α-cristobalite SiO2(101) surface with 4.9 single silanols/nm², etch step (*O)3Si(CH3) + Cl(g) → (*O)3Si(CH2•) + HCl(g) (Cl• taking H), supercell cross-section 1.63 nm² | r²SCAN+rVV10 | ZPE correction to E_a (adsorbed state → TS): -0.10 eV
otherwise unpassivated InP(110) surface, reaction H2(g) + Cl* → H* + HCl(g) (exchange with a surface group; the molecule's H atom bonds to the surface group's Cl atom, and the rest of the molecule stays on the surface) at a surface In atom, H on an adjacent P, 1.47 nm² surface cell | r²SCAN+rVV10 (remark: the saddle covers only part of the step) | zero-point vibrational correction to E_a, from the start of the path: -0.01 eV | ZPE correction to the transition state energy, referenced to the separated reactants: 0.05 eV
hydroxylated α-Al2O3(0001) surface bearing 15.3 bridging OH per nm², reaction O-H* + BF3 → O-BF2* + HF (first ligand exchange), slab area 1.37 nm² per cell | r²SCAN+rVV10 | ΔZPE (adsorbed reactants → transition state): -0.11 eV | ZPE correction to the TS energy (relative to separated reactants): -0.07 eV | ZPE(adsorbed pre-reaction complex) − ZPE(separated reactants): 0.04 eV | ZPE(separated products) − ZPE(separated reactants): -0.08 eV
Si(111), with one H on each top Si atom, reaction Si-H* + Ta(NMe2)5 → Si-Ta(NMe2)4* + HNMe2 (ligand exchange on a hydrogen-ended surface), 1.15 nm² cell | r²SCAN+rVV10 | ΔZPE (adsorbed reactants → transition state): 0.13 eV | ZPE correction to the TS energy (relative to separated reactants): 0.13 eV | ZPE(adsorbed pre-reaction complex) − ZPE(separated reactants): 0.00 eV | ZPE(separated products) − ZPE(separated reactants): 0.07 eV
otherwise clean InN(10-10), reaction Al(CH3)3(g) + NH2* → NH(Al(CH3)2)* + CH4(g) (exchange with a surface group; the two bonds swap partners) at a surface In atom, a neighbouring N bears H, 1.61 nm² cell | r²SCAN+rVV10 (remark: the surface rearranged as it relaxed) | zero-point vibrational energy (ZPVE) correction to the barrier height, measured from the adsorbed state: -0.14 eV | ZPE correction to the transition state energy, referenced to the separated reactants: -0.07 eV | ZPE shift of the initial-state adsorption energy (before reaction): 0.07 eV | change in zero-point energy from the separated reactants to the separated products: 0.00 eV
clean Ge(001)-2x1, reaction H2Se(g) → SeH* + H* (dissociative adsorption) at the two atoms of one dimer (bare Ge and bare Ge), periodic surface cell, 2.56 nm² | r²SCAN+rVV10 | zero-point vibrational energy (ZPVE) correction to the barrier height, measured from the adsorbed state: -0.07 eV | ZPE correction to the transition state energy, referenced to the separated reactants: -0.01 eV | ZPE shift of the initial-state adsorption energy (before reaction): 0.06 eV | zero-point vibrational energy (ZPVE) correction to the reaction energy of the product relative to the separated reactants: 0.06 eV
β-Si3N4(0001) with OH and NH coverages of 6.0 and 6.0 nm⁻², etch step (*N)2SiF2 + HF(g) + NH3(g) → (*N)SiF3 + *NH + NH3(g) (HF breaking the Si-N back bond, with NH3 as the proton's relay; once the site has reacted with 1 HF; the site also has a dative bond to *NH2), supercell cross-section 1.50 nm² | r²SCAN+rVV10 (remark: a proton is already shared or passed in the adsorbed state; the saddle covers only a later part of the step; the surface is metastable, as it has a lower form) | ZPE correction to E_a (adsorbed state → TS): -0.02 eV